First-principles data

TaNbB4 [P6/mmm, No. 191], 1 + 1 superlattice; BEEF-vdW (remark: doubtful); C12: 134.2 GPa